At the HSE06 hybrid DFT level, a neutral Zn vacancy (next to 2 S and 2 Se) in Cd3Zn3S4Se2 in P-4m2 (24-atom cell, from the pure elements) (remark: doubtful: it includes the strain energy of another functional's geometry) shows a ΔE$_{f}$ of 4.75 eV.
According to HSE06 hybrid DFT, a neutral F vacancy in rorisite (CaFCl) in P4/nmm (48-atom cell, from the pure elements) has a ΔE$_{f}$ of 6.72 eV.
At the r2SCAN meta-GGA level, a neutral Ag-on-Te antisite (next to 4 Ni) in AgNi5Te8 in I-4m2 (28-atom cell, from the pure elements) shows a ΔE$_{f}$ of 1.52 eV.
At the OFR2 level, a neutral vacancy on the Ga sublattice (site 1 of 2) in ordered In$_{0.6}$Ga$_{0.4}$As$_{0.4}$Sb$_{0.6}$ in Imm2, #44 (30-atom cell, μ$_{i}$ = μ$_{i}$(pure element)) (remark: doubtful: it includes the strain energy of another functional's geometry) shows a ΔE$_{f}$ of 2.73 eV.
According to WC, a neutral Al-on-Ga antisite defect (site 3 of 6) in ordered Ga$_{0.75}$Al$_{0.25}$As in P3m1, #156 (48-atom cell, μ$_{i}$ = μ$_{i}$(pure element)) (remark: doubtful: it includes the strain energy of another functional's geometry) has a ΔE$_{f}$ of -0.31 eV.
At the r2SCAN+SOC level, a neutral S vacancy (site 2 of 4) in Rb2AgPS4 in P-1 (32-atom cell, from the pure elements) (remark: doubtful: it includes the strain energy of another functional's geometry) shows a ΔE$_{f}$ of 1.67 eV.
At the PET-OMat-S+D3(BJ) (machine-learned potential) level, a neutral Ga-on-Al antisite defect (site 3 of 3) in Ga$_{3}$Al$_{3}$AsSb$_{5}$ in P3m1, #156 (36-atom cell, μ$_{i}$ = μ$_{i}$(pure element)) shows a ΔE$_{f}$ of 0.15 eV.
According to r2SCAN meta-GGA, a neutral H interstitial in VPd5Au2 in I4/mmm (32-atom cell, from the pure elements) (remark: doubtful: the cells may be in different spin or electronic states, so their differences needn't come from the stated change) has a ΔE$_{f}$ of -0.31 eV.
According to AM05, a neutral vacancy on the In sublattice in ordered LiIn$_{0.5}$Ga$_{0.5}$Se$_{2}$ in I$\bar{4}$, #82 (40-atom cell, μ$_{i}$ = μ$_{i}$(pure element)) (remark: doubtful: it includes the strain energy of another functional's geometry) has a ΔE$_{f}$ of 4.47 eV.
At the HSE06 hybrid DFT level, a neutral vacancy on the Al sublattice (next to 12 Al) in NiAl$_{7}$ in Fm$\bar{3}$m, #225 (64-atom host supercell, Al-rich regime) (remark: doubtful: it includes the strain energy of another functional's geometry) shows a ΔE$_{f}$ of 0.47 eV.
At the rMS-RPBEl level, a neutral Te vacancy in Mo2SSe2Te in P3m1 (24-atom cell, from the pure elements) (remark: doubtful: it includes the strain energy of another functional's geometry) shows a ΔE$_{f}$ of 1.87 eV.
At the DFT (PBEsol) level, a neutral vacancy on the Zn sublattice in Cu$_{9}$ZnGa$_{2}$ in P4/mmm, #123 (48-atom cell, μ$_{i}$ = μ$_{i}$(pure element)) shows a ΔE$_{f}$ of 1.51 eV.
According to DFT (PBEsol), a neutral vacancy on the Al sublattice (site 1 of 3) in Ga$_{3}$Al$_{3}$PAs$_{5}$ in P1, #1 (24-atom cell, μ$_{i}$ = μ$_{i}$(pure element)) has a ΔE$_{f}$ of 4.00 eV.
At the DFT (PBEsol) level, a neutral vacancy on the Se sublattice in HfSe in P6$_{3}$/mmc, #194 (36-atom host supercell, Se-rich regime) shows a ΔE$_{f}$ of 4.00 eV.
According to r2SCAN+SOC, a neutral vacancy on the Pd sublattice in PdCu$_{2}$Se$_{4}$ in Imma, #74 (28-atom cell, μ$_{i}$ = μ$_{i}$(pure element)) (remark: doubtful: it includes the strain energy of another functional's geometry) has a ΔE$_{f}$ of 2.39 eV.
At the DFT-LDA level, a neutral vacancy on the Al sublattice in CaAlF$_{6}$ in Fm$\bar{3}$m, #225 (32-atom cell, μ$_{i}$ = μ$_{i}$(pure element)) (remark: doubtful: it includes the strain energy of another functional's geometry) shows a ΔE$_{f}$ of 19.37 eV.
According to r2SCAN meta-GGA, a neutral In-on-La antisite defect in La$_{2}$IrIn$_{8}$ in P4/mmm, #123 (33-atom cell, μ$_{i}$ = μ$_{i}$(pure element)) has a ΔE$_{f}$ of 3.23 eV.
According to HSE06 hybrid DFT, a neutral vacancy on the S sublattice (site 1 of 7) in ordered Cd$_{0.875}$Hg$_{0.125}$S$_{0.875}$Se$_{0.125}$ in R3m, #160 (48-atom cell, μ$_{i}$ = μ$_{i}$(pure element)) has a ΔE$_{f}$ of 3.07 eV.
According to DFT (PBEsol), a neutral vacancy on the Sc sublattice (5-fold site) in Sc$_{5}$Se$_{4}$ in I4/m, #87 (27-atom host supercell, Sc-rich regime) has a ΔE$_{f}$ of 1.23 eV.
At the DFT (PBEsol) level, a neutral Ag-on-Au antisite defect (next to 2 Pd and 6 Sn) in Pd$_{3}$Au$_{4}$AgSn$_{8}$ in P$\bar{3}$m1, #164 (48-atom cell, μ$_{i}$ = μ$_{i}$(pure element)) shows a ΔE$_{f}$ of 0.44 eV.
According to r2SCAN meta-GGA, a neutral Pd vacancy (site 2 of 4) in Nb2Pd9Sb in P4/mmm (24-atom cell, from the pure elements) has a ΔE$_{f}$ of 2.27 eV.
At the r2SCAN+D3(BJ)-ATM level, a neutral Ag vacancy (site 2 of 2) in Pd12Ag3Cu in P4/mmm (32-atom cell, from the pure elements) shows a ΔE$_{f}$ of 1.60 eV.
At the SevenNet-l3i5 (machine-learned potential) level, a neutral N interstitial defect in Y$_{4}$PdGa$_{12}$ in Im$\bar{3}$m, #229 (34-atom cell, μ$_{i}$ = μ$_{i}$(pure element)) shows a ΔE$_{f}$ of -0.20 eV.
According to r2SCAN+SOC, a neutral Te vacancy (site 2 of 2) in CdZnSeTe in I212121 (32-atom cell, from the pure elements) (remark: doubtful: it includes the strain energy of another functional's geometry) has a ΔE$_{f}$ of 2.93 eV.